## hexagonal La2O3, Fe(La) center
r2SCAN with HSE06 band edges results
remark: this method missed its lab check on levels
zero phonon line (hole capture at charge -1): 3.33 eV
relaxation energy (hole capture at charge -1): 1.53 eV
mean phonon energy (hole capture at charge -1): 36 meV
lower bound on the Huang Rhys factor (hole capture at charge -1): 43.0
classical barrier to nonradiative capture (hole capture at charge -1): 0.52 eV
emission width at 300 K (hole capture at charge -1): 0.71 eV

## (0001)-oriented β-Si3N4 with surface concentrations of 6.0 × 10¹⁴ NH2/cm² and 6.0 × 10¹⁴ NH/cm², N atom (in a molecule with no bond to the surface; bonded to 2 C and Hf; one of 3 alike) of intact adsorbed HfCp(NMe2)3, coverage 0.67 per nm²
r2SCAN on r2SCAN+rVV10 geometries results
Bader charge of N (ground state): -1.30 e
Bader charge of N (with the core hole, counting its charge): -1.20 e
adsorbate's gain of Bader electrons with the core hole (which overstates the charge transfer): 0.05
range of the initial-state N 1s shifts over the like atoms (highest less lowest): 0.23 eV

## Hf0.5Zr0.5O2 + 3.12 at.% Sr (cation basis), orthorhombic Pbca, antipolar, with 1.56% of O sites empty to balance the dopant charge, clamped to the polar phase's (111) plane at -1% biaxial strain, in its own lowest orientation, one quasi-random Zr16Hf15SrO63 cell
HSE06 on r2SCAN+rVV10 geometries results
remark: not checked against measurements
highest filled level relative to the polar Pca21 film's (aligned at the anions): -0.12 eV
lowest empty level relative to the polar Pca21 film's (aligned at the anions): 0.32 eV

## CHF3 adsorbed on bare TiN(111), ending in Ti, coverage 1.08 per nm², intact
r2SCAN+rVV10 results
remark: the slab's magnetism is unchecked; the slab's magnetism is probably much exaggerated
shortest bond from adsorbate F to surface Ti: 2.37 Å
largest change in C-F bond length on adsorption: 0.051 Å
largest change in C-H bond length on adsorption: 0.001 Å